{"compound": "Co2AlGaGe2", "space_group": "No. 14", "system": "2 + 2 superlattice", "method": "r2SCAN", "density of states within about 0.4 eV of the Fermi level [states/eV per atom]": 0.525}